DFT results

crystal, system, method, remark, (0/-1) charge transition level above the VBM of amorphous InGaZnO4 [eV]
C_O accompanied by added H near the interface of an a-SiO2 layer on a-InGaZnO4 (model #2), at a depth of 6.6 Å in amorphous InGaZnO4 from interface 1, TASK, one site in one model; a metastable level in HSE06; the glass itself may hold the carrier; the passivant doesn't stay bonded at the defect; the same calculation in HSE06 missed its lab check, 0.80